Computed values

Calculations on an unsupported 12-cation-layer (011) slab cleaved from ferroelectric o-ZrO₂ (Pca21) (polar along c, both faces bare) with PBEsol on r2SCAN+rVV10 geometries (remark: not checked against measurements; includes the effect of the field from its faces' net charge; it may have no barrier to the lower form; only metastable) yield a surface excess energy per unit area relative to the parent crystal, averaged over both sides of 1.792 J m-2 and a relative energy with the bulk monoclinic (P21/c) phase set to zero of 405.0 meV per cation.

With PBEsol on r2SCAN+rVV10 geometries, we obtain for an unsupported 6-cation-layer (100) slab cleaved from ferroelectric o-Hf₀.₅Zr₀.₅O₂ (Pca21) (polar along c, alternating Hf/Zr cation planes, lateral lattice relaxed (areas as cut), bare surfaces named after the polarization direction as cut) (remark: not checked against measurements; the film left that phase as it relaxed, and what it became depends on the search) a surface excess energy per unit area relative to the parent crystal, averaged over both sides of 0.978 J m-2 and a relative energy with the bulk monoclinic (P21/c) phase set to zero of 314.6 meV per cation.